Computed values

| Compound | Space group | Method | Remark | Maximum zone-center phonon frequency (no LO-TO splitting) [cm-1] |
|---|---|---|---|---|
| LiAgGeN2 | P-4m2 | PBEsol | without LO-TO splitting | 721 |
| LaIrAl$_6$ | P4/mmm | SevenNet-0 (machine-learned potential) | without LO-TO splitting | 415 |